First-principles data

Within HSE06+D3, a two-dimensional crystal of Li2H6PtO6 in P-3 (1 monolayer) is found to have a calculated Eg of 4.98 eV. A neutral Ti vacancy (site 1 of 2) in Ti2PdSi2 in C2/m (30-atom cell, from the pure elements) was studied in BEEF-vdW (remark: doubtful: it includes the strain energy of another functional's geometry), where its formation enthalpy equals 2.58 eV. A neutral Ag-on-Al antisite in Al4AgNiCo2 in Cmmm (periodic cell with 32 atoms) was studied in r2SCAN+rVV10, where its density of states within about 0.4 eV of the Fermi energy equals 0.433 states/eV per atom. Within HSE, a neutral missing Ru atom in AgRuO4 in C2/c (24-atom supercell, referenced to the pure elements) (remark: doubtful: it includes the strain energy of another functional's geometry) is found to have a formation enthalpy of 11.32 eV.